Calculated properties

Task: estimate the DFT-r2SCAN result for ordered In0.75Al0.25N (space group P-43m) (-1% equibiaxial strain in (001)).
Answer: energy relative to the unstrained cell 1.697 meV/atom and mean in-plane stress, positive in tension -1.821 GPa

Task: estimate the sX-LDA result for NaInSTe (space group Cc).
Answer: calculated band gap 2.0 eV

Q: What does DFT-PBEsol give for CsRbNa2Ti2O6 (space group Amm2)?
A: The shear modulus (Hill average) is 22.49 GPa, the Young's modulus (Hill average) is 60.31 GPa, the highest zone-centre vibration of the computed cell is 798.1 cm⁻¹, the Poisson's ratio (Hill average) is 0.341, the longitudinal speed of sound in a polycrystal is 4.733 km/s and the transverse speed of sound in a polycrystal is 2.326 km/s.

Q: What does r2SCAN+rVV10+SOC give for ZnSbS3 (space group C2/m)?
A: The volume is 23 Å³/atom.

Task: estimate the DFT-r2SCAN result for Ti5MoCo4 (space group P4/mmm) (+1.5% biaxial (110) strain at constant perpendicular cell length).
Answer: density of states within about 0.2 eV of the Fermi level 1.019 states/eV per atom, energy relative to the unstrained cell 7.600 meV/atom and mean in-plane stress, positive in tension 5.776 GPa

Task: estimate the DFT-PBEsol result for V3ZnC2 (space group P63/mmc).
Answer: density of states within about 0.4 eV of the Fermi level 0.553 states/eV per atom, shear modulus (Hill average) 137.5 GPa, Young's modulus (Hill average) 336.2 GPa, elastic constant C11 419.7 GPa, elastic constant C12 93.33 GPa and elastic constant C13 123.2 GPa

Q: What does DFT-r2SCAN give for Sn5SiC6 (space group Cm)?
A: The volume is 15 Å³/atom.

Q: What does DFT (LDA) give for CsBrF2 (space group P63/mmc)?
A: The static dielectric constant is 5.

Task: estimate the MACE-MPA-0 (machine-learned potential) result for Ag2HgGeS2Te2 (space group C2) (-4.5% uniaxial strain along [010]).
Answer: energy relative to the unstrained cell 3.081 meV/atom and uniaxial stress, positive in tension -0.742 GPa

Task: estimate the DFT-PBEsol result for CoPt3 (space group R-3m).
Answer: lowest optical phonon at the zone centre (negative if imaginary) 55.68 cm⁻¹

Task: estimate the DFT-r2SCAN result for LaMn2AlGaC (space group P4mm) (remark: doubtful).
Answer: formation energy -0.4 eV/atom

Task: estimate the SOGGA result for Sr2H3Br (space group P-3m1) (fixed Ba2H3Br cell).
Answer: lowest optical phonon at the zone centre (negative if imaginary) 54.11 cm⁻¹, mean electronic relative permittivity 4.270, long-wavelength refractive index (mean over directions) 2.066 and birefringence (extraordinary less ordinary index) -0.117